Computed values

## amorphous carbon-doped silicon oxide (SiCOH) with a methyl/Si molar ratio of one third (represented by Si30C10O55H30), one CO molecule, at one cell's bottleneck, in a ring of 11 Si and 11 O atoms, centred 1.73 Å from the nearest atom of the undisturbed glass, closest contact O to H 2.29 Å, at the transition state
r2SCAN+rVV10 results
remark: the glass is a bond-switching model
net Bader charge on the molecule: -0.03 e
molecular bond length: 1.141 angstrom
max. glass-atom displacement: 1.13 angstrom
distortion energy of the glass matrix: 0.40 eV

## gaseous OsOCl⁻, singlet, anion of: chlorooxoosmium
PBE0-D3(BJ)//ωB97X-D3(BJ) results
S–T gap E_triplet − E_singlet (without ZPVE): 0.22 eV
electronic energy difference E(quintet) − E(singlet): 0.51 eV

## polar orthorhombic (Pca21) HfO2 with La on 6.25% of the cation sites, compensating vacancies on 1.56% of the O sites and uncompensated vacancies on 1.56% of the O sites, stress-free, one quasi-random Hf30La2O62 cell
HSE results
remark: not checked against measurements
calculated energy band gap (counting any defect levels): 1.30 eV

## polar orthorhombic (Pca21) HfO2 with Ba on 3.12% of the cation sites and compensating vacancies on 1.56% of the O sites, (111) film at -1% biaxial strain, one quasi-random Hf31BaO63 cell, single domain, axis 1 the long one and 3 along the polarization as counted from fluorite
GGA-PBEsol results
remark: not checked against measurements
elastic constant C11: 394 GPa
elastic constant C22: 368 GPa
elastic constant C33: 365 GPa
elastic constant C23: 123 GPa
elastic constant C13: 123 GPa
elastic constant C12: 153 GPa

## pseudomorphic Nb/Re(0001), 3-ML overlayer
r2SCAN+rVV10 results
electron work function: 5.11 eV
nearest-neighbor distance from the first layer to substrate Re: 2.78 angstrom
net Bader charge per atom of the first layer: 0.28 e
absolute Hirshfeld spin moment per atom of the top layer: 0.00 Bohr magnetons
surface d-band center vs. EF, top layer: 0.86 eV

## HfO2 (P21/c), baddeleyite structure, axes a < b < c, β = 100°, in shear on (110) along [001], other stresses relaxed
RPBE results
remark: not checked against measurements
engineering shear strain γm corresponding to the stress maximum: 10.5 %

## F in place of O at the 180° domain wall on (100) in polar orthorhombic (Pca21) HfO2, with the tetragonal pattern reversed and the polar layers in register, charge +1, defect at (0.25, 0.75, 0.25) of the non-polar parent's cell, 3-fold O site, one defect per 51 Å² of wall
r2SCAN+rVV10 results
remark: not checked against measurements; the wall slides freely from some places; uncorrected for its images' field, which can attract the wall
defect binding energy at the domain wall, where positive values favour binding: 0.296 eV

## adsorbate layer of SiH on Si-terminated C54-type TiSi2(111), supercell area of 1.36 nm²
optB88-vdW//rev-vdW-DF2 results
remark: not checked against measurements; lies above a mixture of thinner and denser layers in rev-vdW-DF2
mean reaction energy per adsorbate for forming the adlayer from SiH4(g) and H2(g), at 4.4 nm⁻²: -0.22 eV

## Au_2 on TiN(111) with the next N plane completely substituted by O, lowest-lying isomer found, unreacted with the support
RPBE results
remark: the same calculation in r2SCAN+rVV10 missed its lab check; an idealized termination
energy per atom relative to the bulk metal: 1.29 eV
binding energy per atom relative to free atoms (positive = bound): 1.17 eV

## a-InZnO (In:Zn = 1:1), O atom (bonded to 3 In and 1 Zn; 3.25 Å from the defect) at an O vacancy holding one H (charge +1; as H on metal; the missing O was bonded to 1 In and 3 Zn; nearest metals Zn at 1.7 Å, In at 2.2 Å, Zn at 2.4 Å, Zn at 2.5 Å and In at 3.3 Å)
r²SCAN results
remark: such values missed their lab check; a learned potential made the glass
C_Q(¹⁷O): -1.90 MHz
ηQ: 0.79

## the gas-phase reaction P(NiPr2)3 → P(NHiPr)(NiPr2)2 + propene
r2SCAN-D4//PBE0-D3(BJ) results
remark: not checked against measurements
Δ‡H at 298 K (one step): 256.9 kJ mol⁻¹

## CH2NH on Al-terminated RuAl(100)
rev-vdW-DF2 results
remark: this method missed its lab check
energy of adsorption (negative = exothermic): -1.74 eV
reaction energy to form it from the gases CH4, NH3 and H2: 0.66 eV

## Mo5 cluster adsorbed on clean AlN(10-10), no reaction with the surface
r2SCAN+rVV10 results
remark: this method missed its lab check; a larger cell may hold a lower, longer shape
energy of the heaped or upright form less the flat-lying form: 1.16 eV

## polar orthorhombic Hf0.5Zr0.5O2 (space group 29) with cation-site Cd at 3.12% and compensating O vacancies on 1.56% of the O sublattice, fully relaxed at zero stress, one Zr16Hf15CdO63 special quasirandom structure, uniform switching path that exchanges the polar and spacer layers
GGA-PBEsol results
remark: not checked against measurements
energy difference between the reversed and initial states at fixed dopant positions: 15.2 meV per formula unit
switched charge density along c divided by two (Ps): 51.0 μC/cm²

## additional O atom in a-Ta2N, single cell, lowest-energy site, Ta neighbors at 2.07, 2.11, 2.12 and 2.14 Å, no ZPE
RPBE on rescaled r2SCAN geometries results
remark: not checked against measurements; the glass itself settled at a site, which makes this unsure; a learned potential made the glass
solution energy E_sol at the lowest-energy site (per atom, referenced to triplet O2 gas): -3.52 eV

## InGaZnO4 in a low-density amorphous state at 4.75 g/cm³, O atom (bonded to 1 In, 1 Ga and 1 Zn; 3.56 Å from the defect) at an O vacancy holding two H (charge 0; as two H on metals; the missing O was bonded to 2 In, 1 Ga and 1 Zn; nearest metals In at 2.0 Å, Ga at 2.3 Å, In at 2.5 Å, Zn at 2.5 Å and Zn at 3.4 Å)
LAK on r2SCAN geometries results
remark: such values missed their lab check; a learned potential made the glass
C_Q(¹⁷O): 4.77 MHz